Simulation summary

Crystal, Symmetry, Theory, Calculated band gap Eg [eV]
cubic Co4 Sn1 Th1, "F-43m, no. 216", r2SCAN meta-GGA, 0.00
orthorhombic Cs2 Se4 Zn3, "Ibam, no. 72", HSE06 hybrid DFT, 3.22